Computed values

Br$_2$Zr (R$\bar{3}$) by RPBE//rev-vdW-DF2 (remark: not checked against measurements; has imaginary modes; open d shells are described poorly without a U) -> Gibbs formation energy at 200 °C under 1 bar Br$_2$, from solid Zr, harmonic phonons -0.923 eV per atom, Gibbs formation energy at 300 °C under 1 bar Br$_2$, from solid Zr, harmonic phonons -0.870 eV per atom, Gibbs formation energy at 400 °C under 1 bar Br$_2$, from solid Zr, harmonic phonons -0.818 eV per atom
isolated neutral Rb–Tc diatomic system, lowest-energy state found, ratio of the interatomic potential to the unscreened nuclear repulsion by scalar-relativistic r2SCAN (remark: not checked against measurements) -> Coulomb screening factor for atoms 0.3 Å apart 0.128, Coulomb screening factor for atoms 0.4 Å apart 0.0809, Coulomb screening factor for atoms 0.45 Å apart 0.0652, Coulomb screening factor for atoms 0.5 Å apart 0.0517, Coulomb screening factor for atoms 0.6 Å apart 0.0340, Coulomb screening factor for atoms 0.7 Å apart 0.0238
initially bare Mo(100), after adsorbing 2.5 Cl per nm², 0.79 nm² cell by r2SCAN+rVV10 (remark: r2SCAN+rVV10's magnetism here may be an artefact; this method missed its lab check on level shifts) -> WF 4.63 eV, ΔΦ relative to the unmodified surface 0.48 eV
aqueous-phase transformation of octahedral [CdCl$_3$(H$_2$O)$_3$]⁻ (S = 0) into trigonal bipyramidal [CdCl$_3$(H$_2$O)$_2$]⁻ (S = 0), any H2O consumed or released counted as liquid water by ωB97M-V/SMD//B3LYP-D4 with 12 explicit outer waters and a learned potential's vibrations (remark: not checked against measurements; unsure by about 10 kJ/mol) -> standard Gibbs energy change (ΔG°, 25 °C) 18.0 kJ mol⁻¹
Si$_3$H$_8$ on Si-terminated TaSi$_2$(10$\bar{1}$2) by rev-vdW-DF2 (remark: some starts fell apart, so it may be short-lived) -> change in zero-point energy upon adsorption 0 eV, adsorbate net charge from Bader charge analysis -0.52 e, work function change upon adsorption at one adsorbate per 1.53 nm² -0.12 eV, highest harmonic wavenumber of the adsorbate 2158 cm^-1
bare W(110), F atom (in F5W; bonded to W, and to W of the surface; one of 4 alike) of the adsorbed product of the step WF6 → WF5* + F*, coverage 0.88 per nm² by PBEsol ΔSCF on r2SCAN+rVV10 geometries (remark: its lab check passed, but had no case like this; the product may have lower forms) -> Fermi-referenced F 1s XPS binding energy calibrated to a single measured peak 684.58 eV
isolated Ta atom on TiN(111) precovered with 1 ML of NH at the next-layer N positions by rev-vdW-DF2 (remark: the same calculation in r2SCAN+rVV10 missed its lab check on metal adatoms; the adatom is metastable, as it's lower once it enters or rearranges the surface; it has partly or wholly broken a bond of the surface; an idealized termination) -> adsorption energy relative to the free atom (negative = bound) -7.802 eV
otherwise H-terminated Ge(110), reaction Al(CH3)3(g) → Al(CH3)2* + CH3* (dissociative adsorption) at two bonded surface atoms (bare Ge and bare Ge), A = 1.36 nm² per surface cell by RPBE//r2SCAN+rVV10 (remark: r2SCAN+rVV10 missed its lab check on barriers; the saddle may be that of another motion) -> surface reaction barrier from the adsorbed reactant, E$_{act}$ 0.15 eV, saddle-point energy relative to the separated reactants 0.21 eV, reverse activation barrier E$_a$(rev) 0.96 eV, overall reaction barrier, maximum energy rise from any state to a subsequent state 0.21 eV
process MoOClBr(g) + e⁻ → MoOCl(g) + Br⁺(g) + 2e⁻ by B2GP-PLYP-D3(BJ)//ωB97X-D3(BJ) (remark: not checked against measurements) -> minimum energy thermochemically required for the reaction at 0 K 15.55 eV
a free-standing (001) film of 6 cation layers cut from polar orthorhombic (Pca21) ZrO2, polar axis c, in-plane lattice relaxed, with areas as cut, with 1 × (OH⁻ added on the positive face and H⁺ added on the negative face) per 27 Å² cell by LDA on r2SCAN+rVV10 geometries (remark: not checked against measurements) -> γ$_{surf}$ (mean of both faces, relative to the crystal and free H2O at 0 K) 1.21 J m⁻², E$_{rel}$ w.r.t. monoclinic P21/c bulk and H$_2$O(g) at 0 K 375.2 meV per cation, energy of the parent bulk crystal relative to the bulk monoclinic (P21/c) phase 40.1 meV per cation
NH$_3$* + Cl* -> NH$_2$* + HCl* step on the Al-terminated θ-CuAl$_2$(001) slab by RPBE//rev-vdW-DF2 (remark: not checked against measurements) -> reaction energy relative to isolated adsorbed species, without coadsorbate interactions 1.05 eV
low-density a-InGaZnO$_4$ model with ρ = 5.53 g·cm⁻³, Ga atom (bonded to 4 O; 3.96 Å from the defect) at interstitial H (charge +1; as a hydroxyl; nearest metals In at 2.7 Å, In at 2.7 Å, Ga at 2.9 Å, In at 3.6 Å and Ga at 4.0 Å) by r2SCAN (remark: not checked against measurements; a learned potential made the glass; without the cell's charged background, about 0.2 eV higher per unit of positive charge; with the core hole its sign may differ) -> initial-state Ga 1s binding energy relative to the average for gallium in the defect-free film -0.11 eV, initial-state ΔBE(Ga 1s) vs. the same atom without the defect -0.12 eV
monoclinic HfO$_2$, substitutional As impurity at the Hf site (As$_{\mathrm{Hf}}$), spin magnetic moments of 1 and 0 μB in charge states -4 and -5, respectively by HISS (remark: it has rearranged away from the named sites; one charge is never the lowest (negative U); an unsure charge correction; the host also self-traps holes; such values missed their lab check) -> vertical optical emission energy, defect to valence band, charge -5 before capture 4.35 eV, vertical photoionisation energy for hole release from charge state -4 6.20 eV
gas-phase ion-pair formation e⁻ + HfCl4(NCMe) → HfCl4⁻ + MeCN⁺ + e⁻, NCMe: acetonitrile by PBE0-D3(BJ)//ωB97X-D3(BJ) (remark: not checked against measurements) -> minimum energy thermochemically required for the reaction at 0 K 11.39 eV
LaPd2Si2 (I4/mmm) by PBEsol + Boltzmann transport (remark: the same calculation in r2SCAN missed its lab check) -> ρ$_a$(295 K), phonon-limited 26.8 μΩ cm, c-axis phonon-limited resistivity at 295 K 11.2 μΩ cm, phonon-limited electrical resistivity at 295 K, averaged over directions 18.3 μΩ cm
amorphous 3:1:1 indium-gallium-zinc oxide, In atom (bonded to 5 O at 2.06 to 2.19 Å), defect-free quenched configuration #1 by r2SCAN with semicore states (remark: such values missed their lab check, which had only other elements; a learned potential made the glass; the sign means little, as η is near 1) -> ¹¹⁵In quadrupole coupling C_Q (eQV_zz/h) -121 MHz
clean InP(001)-2×4 with mixed dimers, reaction H2S(g) → SH* + H* (dissociative adsorption; SH goes to the In atom and H to the P atom) at the two atoms of one dimer (bare In and bare P), 2.77 nm² cell by transition-state theory on RPBE//r2SCAN+rVV10 (remark: r2SCAN+rVV10 missed its lab check on barriers) -> base-10 logarithm of the per-site rate (s⁻¹, per free site) of barrier crossing from the gas at 1 Torr and 400 °C 1.5, base-10 logarithm of the per-site rate (s⁻¹, per free site) of barrier crossing from the gas at 1 Torr and 550 °C 1.7, base-10 logarithm of the per-site rate (s⁻¹, per free site) of barrier crossing from the gas at 1 Torr and 700 °C 1.9
zinc-blende GaAs (F-43m), interstitial C, charge +1, spin 1/2, about C2v symmetry, nucleus: As with 4 Ga at 2.36 to 2.48 Å, 3.53 Å from the atom with the most spin, mean of 2 alike by HSE06 -> ⁷⁵As NQCC 41.8 MHz, η 0.31, net spin within the atom's Voronoi cell 0.025 electrons, net s-electron spin within the atom's projector augmented-wave sphere 0.002 electrons, p contribution to the site's PAW-sphere spin magnetisation 0.014 electrons
a-Si$_3$N$_4$ slab terminated by NH$_2$ (4.3 nm⁻²) and NH (4.3 nm⁻²), HfCl4 adsorbed on a full inhibitor layer of 1,2,4-triazole (bound by triazole + NH2* → C2H2N3* + NH3; 3.4 per nm²), less one molecule per cell,, 1.16 nm² slab cell, gas phase at 10 Pa by transition-state theory on rev-vdW-DF2//r2SCAN+rVV10 (remark: not checked against measurements; one patch of a glass that a learned potential made; the slab has a lower form; with estimated vibrations) -> log10(equilibrium coverage) of the molecularly adsorbed species at 250 °C, as a fraction of sites and with reactions neglected 0.0
(Zn, Ta) co-doped layered hexagonal GaN with 16.7% Zn and 8.33% Ta on the cation sites, layers held flat, stress-free, Ga$_{36}$Zn$_8$Ta$_4$N$_{48}$ SQS supercell, one configuration by r2SCAN (remark: not checked against measurements) -> unit-cell edge length a 3.349 Å, lattice parameter c 4.697 Å
V_O defect in the interface region of a-SiO$_2$ on a-InGaZnO$_4$, interface model 2, 5.4 Å into the amorphous SiO2 from interface 1, total charge 0, reaction: Si-Si + H2S → Si-SH + H-Si by RPBE + transition-state theory with a kT/h prefactor (remark: one path at one site in one model; an end point may not be fully relaxed; more than one step, with one saddle converged; not checked against measurements) -> log10 of the ZPE-corrected reverse rate constant in s⁻¹ at 125 °C -8.3, log10 of the ZPE-corrected reverse rate constant in s⁻¹ at 400 °C 0.6
O$_2$ adsorption on Si$_{0.5}$Ge$_{0.5}$(100), each dimer OH-terminated at Si and H-terminated at Ge, in an alternating (zigzag) arrangement along the row, non-dissociative adsorption, θ = 0.82 nm⁻² by rev-vdW-DF2//r2SCAN+rVV10 (remark: not checked against measurements; the gap nearly closes, so it's sensitive to the cell and method; one random arrangement of the alloy; at best metastable, as a reacted form is lower in r2SCAN+rVV10; a bond of the surface opens) -> electronic adsorption energy ΔE$_{ads}$, exothermic negative -0.80 eV
gas-phase dissociative ionization e⁻ + CH2=CMeCOOMe → CH3OCO⁺ + CH3CCH2 + 2 e⁻, parent molecule: methyl methacrylate by PBE0-D3(BJ)//ωB97X-D3(BJ) -> minimum energy thermochemically required for the reaction at 0 K 11.68 eV
hafnon (HfO$_4$Si), interstitial Na atom (Na$_{\mathrm{i}}$), using elemental reference phases for the atomic chemical potentials by HSE06 (remark: a lower state may be missing; not checked against measurements) -> midgap formation energy 1.69 eV, thermodynamically stable charge state at E$_F$ = E$_{VBM}$ + E$_g$/2 1 e, formation energy E$_f$ of the defect with charge +1 for a Fermi level at the top of the valence band -1.92 eV